First-principles data

Crystal  Space group  System  Functional  Result
MoTe2 (molybdenum telluride)  -  sheet  DFT (PBE)  calculated E_g 1.08 eV
Cr-Tl compound Cr2Tl  I4/mmm, No. 139  +0.5% [001] uniaxial strain  DFT (PBE)  softest optical mode frequency at q = 0 (negative if unstable) 111.8 cm⁻¹